DFT results

amorphous In-Ga-Zn oxide (In:Ga:Zn = 2:1:1), O atom (neighbours Ga at 1.83 Å (which has 4 O), Ga at 1.92 Å (4 O), Zn at 2.02 Å (4 O), Zn at 2.03 Å (4 O); 2.63 Å from the defect) at an O vacancy holding two H (charge 0; as two H on metals; the missing O was bonded to 2 Ga and 1 Zn; nearest metals Ga at 1.9 Å, Zn at 1.9 Å, Ga at 2.2 Å, Ga at 2.8 Å and In at 3.6 Å) / r2SCAN ΔSCF (remark: not checked against measurements; a learned potential made the glass; includes a lasting rearrangement of the glass) / ΔE_B(O 1s) with respect to the pristine-film O average: 0.18 eV
SiO2 film on the Si(001) substrate in model 2, O atom (bonded to 2 Si at 1.63 to 1.65 Å with an angle of 143°; 4.8 Å from the defect's centre; 0.6 Å into the amorphous SiO2 from the interface) at a regular Si-Si bond with added S (charge 0; 1.6 Å into the Si from the interface) in a stack / HSE06 ΔSCF (remark: atoms' shifts narrowly missed their lab check; one small model of the interface; the passivant doesn't stay bonded at the defect; the named bond stays whole, and another breaks) / O 1s binding energy shift relative to the average inside the defect-free amorphous SiO2: -0.89 eV
amorphous In-Ga-Zn oxide (In:Ga:Zn = 3:1:2), O atom (of a hydroxyl; neighbours In at 2.20 Å (which has 6 O), In at 2.20 Å (4 O), In at 2.25 Å (6 O); H at 0.999 Å; 1.0 Å from the defect) at an O vacancy holding two H (charge +2; as one H on metal and a hydroxyl; the missing O was bonded to 2 In, 1 Ga and 1 Zn; nearest metals In at 2.0 Å, In at 2.2 Å, Ga at 2.2 Å, Zn at 2.9 Å and Ga at 3.4 Å) / LAK ΔSCF on r2SCAN geometries (remark: a learned potential made the glass; without the cell's charged background, about 0.2 eV higher per unit of positive charge) / ΔE_B(O 1s) with respect to the pristine-film O average: 1.36 eV
HfZrO4 (space group Pc), C on O's site next to interstitial H, polar orthorhombic phase, Hf and Zr in alternate (001) planes, charge -1, on the O site with 2 Hf at 2.12 to 2.24 Å and 2 Zr at 2.15 to 2.26 Å, atom: O with 2 Hf at 2.08 to 2.21 Å, 2 Zr at 2.19 to 2.33 Å and 1 C at 2.62 Å, 2.3 Å from the defect / PBEsol ΔSCF on r2SCAN geometries (remark: such values missed their lab check) / O 1s binding energy shift with respect to the corresponding site in the pristine bulk: -0.38 eV / O 1s core-level shift with respect to the site-averaged pristine bulk value: -0.15 eV
bare (0001) surface of α-Al2O3, O atom (in C5H7O2; bonded to C, and to Al of the surface; accepting an H bond from O; one of 2 alike) of reacted acetylacetone (enol) (split into C5H7O2 (on Al) and H (on O)), coverage 0.73 per nm² / r2SCAN ΔSCF on r2SCAN+rVV10 geometries (remark: not checked against measurements; other products may be lower) / chemical shift ΔE_b of the O 1s photoelectron line against C-bonded O in acetylacetone vapour: 0.21 eV / initial-state part of the O 1s shift (relative to O bonded to C in gaseous Hacac): 1.15 eV / final-state (screening) part of the O 1s shift (relative to O bonded to C in gaseous Hacac): -0.94 eV
InGaZnO4 (amorphous, quench rate = 3 K/ps), O atom (neighbours Zn at 1.85 Å (which has 4 O), Ga at 1.91 Å (5 O), In at 2.21 Å (6 O); 2.18 Å from the defect) at an O vacancy holding one H (charge +1; as H on metal; the missing O was bonded to 1 In, 1 Ga and 2 Zn; nearest metals Ga at 1.9 Å, Zn at 2.1 Å, Zn at 2.5 Å, In at 2.6 Å and Ga at 3.5 Å) / LAK ΔSCF on r2SCAN geometries (remark: not checked against measurements; a learned potential made the glass; without the cell's charged background, about 0.2 eV higher per unit of positive charge) / ΔE_B(O 1s) with respect to the pristine-film O average: -0.66 eV
amorphous Al2O3 with an amorphous ZrO2 overlayer, O atom (bonded to 1 Al at 1.84 Å and 3 Zr at 2.06 to 2.65 Å; 2.4 Å from the defect's centre; 0.6 Å into the amorphous ZrO2 from the interface) at an O vacancy (charge 0; 1.7 Å into the amorphous ZrO2 from the interface) in a stack / HSE06 ΔSCF (remark: atoms' shifts narrowly missed their lab check; one small model of the interface) / ΔE_B(O 1s) relative to the same atom in the defect-free system: -0.10 eV
Si0.5Ge0.5(100)-(2×1), with one H on each dimer atom, O atom (in C2H2F3O2; bonded to H and C) of reacted CF3COOH (turned into C2H2F3O2 (with H from the slab, on Si)), coverage 0.82 per nm² / HSE06 ΔSCF on r2SCAN+rVV10 geometries (remark: not checked against measurements; one random arrangement of the alloy; other products may be lower) / ΔBE(O 1s) vs. O bonded to H and C in CF3COOH(g): -3.36 eV
glassy Ga2O3, O atom (neighbours Ga at 1.90 Å (which has 4 O), Ga at 2.00 Å (4 O), Ga at 2.12 Å (4 O), Ga at 2.14 Å (5 O); 2.28 Å from the defect) at an O vacancy (charge 0; the missing O was bonded to 3 Ga; nearest metals Ga at 1.5 Å, Ga at 1.7 Å, Ga at 2.0 Å, Ga at 2.8 Å and Ga at 3.1 Å) / LAK ΔSCF on r2SCAN geometries (remark: not checked against measurements; a learned potential made the glass) / ΔE_B(O 1s) with respect to the pristine-film O average: 0.63 eV
monoclinic HfO2(001) on amorphous SiO2, O atom (bonded to 1 H at 0.98 Å and 3 Hf at 2.13 to 2.55 Å; bonded to the added H; 3.1 Å into the monoclinic HfO2 from the interface) at an O vacancy with added 2 H (charge +4; 1.6 Å into the monoclinic HfO2 from the interface) in a stack / HSE06 ΔSCF (remark: atoms' shifts narrowly missed their lab check; one small model of the interface; the passivant doesn't stay bonded at the defect) / ΔE_B(O 1s) relative to the same atom in the defect-free system: 3.47 eV
bare, unpassivated NiSi(010) (space group No. 62, Pnma setting, b shortest), O atom (bonded to C; O-C 1.16 Å) of intact adsorbed Co(CO)3(NO), coverage 0.89 per nm² / RPBE ΔSCF on r2SCAN+rVV10 geometries (remark: not checked against measurements; the thin slab distorts; the surface is metastable, as it has a lower form; partly dissociated, with a bond stretched by over 18%; a bond of the surface opens) / O 1s core-level shift (CLS) from O bound to C in gas-phase Co(CO)3(NO) after conversion to the vacuum scale by adding the adsorbate-free surface's work function: -3.64 eV
model 2 of an amorphous SiO2 film on amorphous InGaZnO4, O atom (bonded to 1 Si at 1.61 Å, 1 Zn at 1.96 Å and 1 In at 2.31 Å; 0.1 Å into the amorphous SiO2 from the interface) in a stack / HSE06 ΔSCF (remark: atoms' shifts narrowly missed their lab check; one small model of the interface; includes this model's interface dipole) / O 1s chemical shift from the average binding energy in the bulk-like region of the amorphous InGaZnO4: 0.34 eV
a-In-Zn-O (cation ratio In:Zn = 1:1), O atom (neighbours Zn at 2.00 Å (which has 4 O), Zn at 2.02 Å (4 O), Zn at 2.09 Å (4 O), In at 2.20 Å (6 O); 3.44 Å from the defect) at an O vacancy (charge 0; the missing O was bonded to 1 In and 3 Zn; nearest metals In at 1.7 Å, Zn at 1.7 Å, Zn at 1.7 Å, Zn at 2.6 Å and Zn at 3.3 Å) / r2SCAN ΔSCF (remark: not checked against measurements; a learned potential made the glass) / ΔE_B(O 1s) with respect to the pristine-film O average: 0.16 eV
(101) surface of α-cristobalite SiO2 with a single-silanol density of 4.9 nm⁻², O atom (in Cl3HfOZn; bonded to Zn and Hf) of the adsorbed product of the step Zn-O-H* + HfCl4 → Zn-O-HfCl3* + HCl (earlier: ZnMe2 binds at O-H and loses Me as CH4, then H2O replaces the grafted group's Me with OH, releasing CH4), coverage 0.61 per nm² / HSE06 ΔSCF on r2SCAN+rVV10 geometries (remark: not checked against measurements; the product may have lower forms) / XPS chemical shift of O 1s vs. O bonded to 2 H in H2O(g): -3.48 eV
4H-SiC (space group P63mc), interstitial O next to interstitial O, 4H polytype, charge 0, on the C site with 4 Si at 1.88 to 1.90 Å, atom: O with 1 C at 1.40 Å and 1 Si at 1.74 Å, part of the defect / r2SCAN ΔSCF (remark: such values missed their lab check) / O 1s BE shift referenced to the oxygen-on-carbon defect with charge +2: -2.63 eV / O 1s initial-state CLS vs. O_C (q = +2): -3.41 eV / core-hole screening contribution to the O 1s binding-energy shift with respect to substitutional O_C with charge +2: 0.78 eV
Si(100)-(2×1), with one H on each dimer atom, O atom (in C2H4O2; bonded to C, and to Si of the surface) of reacted acetic acid (inserted into a surface Si-Si bond), coverage 0.85 per nm² / PBEsol ΔSCF on r2SCAN+rVV10 geometries (remark: not checked against measurements; other products may be lower) / ΔE_B(O 1s) relative to C-bonded O in AcOH gas: -1.78 eV
fluorinated (001)-oriented m-HfO2 slab with 7.6 bridge-bonded F atoms per nm², O atom (bonded to H and C, and to Hf of the surface; donating an H bond to O) of intact adsorbed MeOH, coverage 0.95 per nm² / PBEsol ΔSCF on r2SCAN+rVV10 geometries (remark: not checked against measurements; one of several forms of this termination; the surface is metastable, as it has a lower form) / O 1s core-level shift (CLS) with respect to O bonded to H and C in gas-phase MeOH: 0.20 eV
amorphous 10:1:1 indium-gallium-zinc oxide, O atom (neighbours Zn at 1.99 Å (which has 5 O), In at 2.00 Å (5 O), In at 2.05 Å (5 O)), defect-free, quenched sample 2 / LAK ΔSCF on r2SCAN geometries (remark: not checked against measurements; a learned potential made the glass) / ΔE_B(O 1s) with respect to the pristine-film O average: -0.22 eV
amorphous 4:2:3 indium-gallium-zinc oxide, O atom (of a hydroxyl; neighbours Ga at 2.11 Å (which has 6 O), In at 2.18 Å (6 O), In at 2.51 Å (6 O); H at 1.008 Å; 1.01 Å from the defect) at interstitial H (charge +1; as a hydroxyl; nearest metals Ga at 2.5 Å, In at 2.5 Å, In at 2.6 Å, Ga at 2.7 Å and In at 2.8 Å) / r2SCAN ΔSCF (remark: a learned potential made the glass; without the cell's charged background, about 0.2 eV higher per unit of positive charge) / ΔE_B(O 1s) with respect to the pristine-film O average: 0.95 eV
amorphous In-Ga-Zn oxide (In:Ga:Zn = 5:1:6), random atom, defect-free / LAK ΔSCF on r2SCAN geometries (remark: not checked against measurements; a learned potential made the glass) / site-averaged O 1s CLS (32 sites, site BE minus mean O BE in the defect-free film): -0.04 eV / shift in O 1s core-electron binding energy (ΔCEBE) from the O average of the film without defects, minimum of 32 sites: -0.74 eV / highest O 1s core-level shift among 32 sites, relative to the mean O 1s binding energy of the defect-free film: 0.94 eV / 1-sigma scatter of the oxygen 1s core-electron binding energy shift (ΔCEBE) across 32 sites: 0.34 eV / ΔBE(O 1s) vs. the defect-free film's O mean, avg. of the 5 sites bonded to 2 In + 2 Zn: -0.07 eV / ΔBE(O 1s) vs. the defect-free film's O mean, avg. of the 5 sites bonded to 3 In + 1 Zn: -0.15 eV
amorphous Si3N4 surface with 4.3 NH2 and 4.3 NH groups per nm², O atom (in C7H6O; bonded to C, and to Si of the surface) of reacted benzaldehyde (inserted into a surface Si-N bond), coverage 0.86 per nm² / r2SCAN ΔSCF on r2SCAN+rVV10 geometries (remark: not checked against measurements; one small patch, and a learned potential made the glass; the surface is metastable, as it has a lower form; other products may be lower) / core-level O 1s binding-energy shift (relative to O bonded to C in gaseous benzaldehyde): -0.88 eV / initial-state part of the O 1s shift (relative to O bonded to C in gaseous benzaldehyde): 0.08 eV / final-state (screening) part of the O 1s shift (relative to O bonded to C in gaseous benzaldehyde): -0.96 eV
bare, unpassivated (101) surface of the anatase polymorph of TiO2, O atom (bonded to Mo) of intact adsorbed MoO2Cl2, coverage 0.86 per nm² / r2SCAN ΔSCF on r2SCAN+rVV10 geometries (remark: not checked against measurements; partly dissociated, with a bond stretched by over 18%) / ΔE_B(O 1s) relative to Mo-bonded O in MoO2Cl2 gas: -1.72 eV / O 1s binding-energy shift excluding final-state relaxation, relative to O bound to Mo in gaseous MoO2Cl2: -0.13 eV / final-state contribution to the O 1s core-level shift relative to O bonded to Mo in gas-phase MoO2Cl2: -1.59 eV
amorphous 1:2:1 indium-gallium-zinc oxide, O atom (neighbours Ga at 1.83 Å (which has 4 O), Ga at 2.02 Å (5 O), In at 2.29 Å (5 O), In at 2.49 Å (5 O); 2.78 Å from the defect) at an O vacancy holding two H (charge 0; as two H on metals; the missing O was bonded to 3 In; nearest metals In at 2.1 Å, In at 2.1 Å, In at 2.1 Å, Ga at 3.2 Å and Zn at 3.7 Å) / HSE06 ΔSCF on r2SCAN geometries (remark: not checked against measurements; a learned potential made the glass) / ΔE_B(O 1s) with respect to the pristine-film O average: -0.04 eV
bare TiN(100), O atom (bonded to C and Al, and to Ti of the surface) of intact adsorbed AlMe2(OiPr), coverage 0.86 per nm² / r2SCAN ΔSCF on r2SCAN+rVV10 geometries (remark: not checked against measurements; the hole is probably overscreened in this small cell) / core-level O 1s binding-energy shift (relative to O bonded to C and Al in gaseous AlMe2(OiPr), after adding the adsorbate-free surface's work function): -1.61 eV / final-state (screening) part of the O 1s shift (relative to O bonded to C and Al in gaseous AlMe2(OiPr), after adding the adsorbate-free surface's work function): -1.96 eV
nitrided GeO2 film on the Ge(001) substrate, O atom (bonded to 2 Ge at 1.74 to 1.75 Å with an angle of 132°; 5.0 Å into the amorphous GeO2 from the interface) in a stack / r2SCAN ΔSCF on HSE06 geometries (remark: atoms' shifts narrowly missed their lab check; one small model of the interface) / O 1s chemical shift from the average binding energy in the bulk-like region of the amorphous GeO2: 0.02 eV
HfO2/nitrided SiO2 on Si(001), O atom (bonded to 2 Si at 1.65 to 1.71 Å with an angle of 142°; 2.9 Å from the defect's centre; 1.2 Å into the amorphous SiO2 from the Si/SiO2 interface at the channel's upper face) at a Si dangling bond (backed by three Si) (charge 0; spin moment 1 μB; 1.1 Å into the Si from the Si/SiO2 interface at the channel's upper face) in a stack / HSE06 ΔSCF (remark: atoms' shifts narrowly missed their lab check; one small model of the interface; the mean of any spin-split line) / ΔE_B(O 1s) relative to the same atom in the defect-free system: -0.06 eV
amorphous SiO2 with an amorphous Hf0.5Zr0.5O2 overlayer, O atom (bonded to 1 Si at 1.65 Å, 1 Zr at 2.25 Å and 1 Hf at 2.35 Å; 0.9 Å into the amorphous Hf0.5Zr0.5O2 from the interface) in a stack / HSE06 ΔSCF (remark: atoms' shifts narrowly missed their lab check; one small model of the interface) / O 1s chemical shift from the average binding energy in the bulk-like region of the amorphous Hf0.5Zr0.5O2: 0.91 eV
a-In-Ga-O (cation ratio In:Ga = 1:1), O atom (of a hydroxyl; neighbours Ga at 1.96 Å (which has 5 O), In at 2.09 Å (6 O); H at 1.008 Å; 1.01 Å from the defect) at interstitial H (charge +1; as a hydroxyl; nearest metals Ga at 2.5 Å, Ga at 2.7 Å, In at 2.7 Å, In at 2.7 Å and Ga at 2.8 Å) / LAK ΔSCF on r2SCAN geometries (remark: a learned potential made the glass; without the cell's charged background, about 0.2 eV higher per unit of positive charge) / ΔE_B(O 1s) with respect to the pristine-film O average: 1.24 eV
a-Ga-Zn-O (cation ratio Ga:Zn = 2:1), O atom (of those within 4 Å) whose 1s level changes most at an O vacancy holding one H (charge +1) / r2SCAN ΔSCF (remark: not checked against measurements; a learned potential made the glass; without the cell's charged background, about 0.2 eV higher per unit of positive charge; some sites include a lasting rearrangement of the glass) / site-averaged O 1s CLS (6 sites, site BE minus mean O BE in the defect-free film): 0.38 eV / shift in O 1s core-electron binding energy (ΔCEBE) from the O average of the film without defects, minimum of 6 sites: -0.65 eV / highest O 1s core-level shift among 6 sites, relative to the mean O 1s binding energy of the defect-free film: 1.15 eV
sinoite (disilicon dinitride oxide), Si vacancy neighboring a H interstitial, charge -3, atom: O with 1 H at 1.00 Å and 1 Si at 1.59 Å, 1.0 Å from the defect / PBEsol ΔSCF on r2SCAN geometries (remark: such values missed their lab check) / ΔE_B(O 1s) relative to the perfect crystal: -2.51 eV
tetragonal rutile stannic oxide, Ga atom occupying a Sn lattice site neighboring a Ta atom occupying a Sn lattice site, charge 0, atom: O with 1 Ta at 1.93 Å, 1 Sn at 2.08 Å and 1 Ga at 2.16 Å, 1.9 Å from the defect / r2SCAN ΔSCF (remark: such values missed their lab check) / ΔE_B(O 1s) relative to the perfect crystal: -0.03 eV / initial-state contribution to the O 1s core-level shift relative to the perfect crystal: 0.14 eV / screening contribution to the O 1s binding-energy shift with respect to the pristine crystal: -0.17 eV
amorphous InGa3Zn2O8 with an amorphous Al2O3 overlayer, O atom (bonded to 1 Al at 1.81 Å, 1 Ga at 1.89 Å and 1 Zn at 1.95 Å; 3.0 Å from the defect's centre; 0.2 Å into the amorphous InGa3Zn2O8 from the interface) at interstitial H (charge +1; 0.7 Å into the amorphous InGa3Zn2O8 from the interface) in a stack / HSE06 ΔSCF (remark: atoms' shifts narrowly missed their lab check; one small model of the interface; includes a wider rearrangement of the stack) / ΔE_B(O 1s) relative to the same atom in the defect-free system: 1.57 eV